Calculated properties

At the LAK on r²SCAN geometries level, a Ga atom (bonded to 4 O; 2.80 Å from the defect) at interstitial H (charge -1; as H on metal; nearest metals Zn at 1.6 Å, Zn at 1.8 Å, Ga at 2.8 Å, Ga at 3.0 Å and In at 3.1 Å) in amorphous InGaZnO4 quenched at 3 K/ps (remark: such values missed their lab check; a learned potential made the glass; usually not the lowest form at this charge) shows a nuclear quadrupole coupling constant C_Q of ⁷¹Ga of 27.0 MHz.